First-principles data

| Compound | Case | Functional | Remark | Result |
|---|---|---|---|---|
| Ir(C2H4)2Cp adsorbed on Ir(111) precovered with 5.6 CO per nm² | slab cell with a surface area of 1.61 nm² | r²SCAN+rVV10//rev-vdW-DF2 | the same calculation in rev-vdW-DF2 missed its lab check on clean surfaces | formation energy (against Ir(C2H4)2Cp(g)) -1.24 eV; adsorption energy penalty vs. the clean surface (positive = weaker binding) 0.16 eV |
| amorphous gallium zinc oxide (Ga:Zn = 2:1 in atomic ratio) with interstitial oxygen | at a site where it rests at charge 0 as a peroxide ion, with O bonded to Ga at 1.95 Å, Zn at 2.03 Å, Ga at 2.03 Å, and O bonded to Ga at 1.99 Å, Zn at 2.22 Å, Fermi level at the conduction band minimum, against ½O2 | HSE06 (relaxed in HSE06) | a learned potential made the glass; not checked against measurements, and a related check on crystals missed; one site in one model; includes a lasting rearrangement of the glass | energy of formation for charge state -2 -2.13 eV |
| adsorbed H atom on the Si-terminated (112) surface of tetragonal MoSi2 carrying 6.5 preadsorbed CH3 per nm² | slab cell with a surface area of 1.24 nm² | rev-vdW-DF2 | this method missed its lab check on clean surfaces; the surface itself rearranges; an adsorbed state may be short-lived; the layer has a lower arrangement that the search missed; may include a further rebuilding of the surface | reaction energy of formation from gaseous H2 -0.39 eV; adsorption energy penalty vs. the clean surface (positive = weaker binding) 0.13 eV |
| H_i near the interfaces of the HfO2/SiO2/Si(001) stack | 1.3 Å into the amorphous SiO2 from interface 1, the upper (001) face of Si against SiO2, bonded to 1 Si at charge +1, bonded to 1 Si at charge -1, Fermi level at the VBM of Si, against H2 molecules | HSE | one site in one model; its rebonding leaves an atom further out short of a bond; not checked against measurements | formation energy for a defect charge of 0 1.20 eV |
| interstitial H near the interface of pseudomorphic Al0.25Ga0.75N on GaN(0001) | 5.3 Å into the GaN from interface 1, the Ga face, (0001), of GaN against Al0.25Ga0.75N, bonded to 1 N at charge +1, bonded to 3 Ga at charge -1, Fermi level at the VBM of GaN, against H2 molecules | r²SCAN | one site in one model; its depth differs with its charge; not checked against measurements | formation energy for a defect charge of +1 -0.10 eV |
| SiH3(ads) on Cl-precovered Rh(211) with an Cl areal density of 5.6 × 10^14 cm⁻² | slab cell with a surface area of 1.07 nm² | r²SCAN+rVV10//rev-vdW-DF2 | the same calculation in rev-vdW-DF2 missed its lab check on clean surfaces; an adsorbed state may be short-lived; the slab's lower magnetic state isn't used | formation energy relative to SiH4(g) and H2(g) -2.60 eV |
| Sn on Ga's site near the interface of amorphous SiO2 on amorphous InGaZnO4 (model 2) | 6.3 Å into the amorphous InGaZnO4 from interface 1, at a site bonded to 4 O, Fermi level at the VBM of amorphous InGaZnO4, against grey Sn and α-Ga | HSE | one site in one model; a hybrid's energy for a metal is a doubtful reference; not checked against measurements | formation energy for a defect charge of +1 -0.83 eV |
| interstitial O near the interface of SiO2 on Si3N4 | 5.8 Å into the amorphous SiO2 from interface 1, bonded to 1 O + 1 Si at charge 0, bonded to 2 Si at charge -2, Fermi level at the VBM of amorphous Si3N4, against O2 molecules | HSE | one site in one model; not checked against measurements | formation energy for a defect charge of 0 1.79 eV |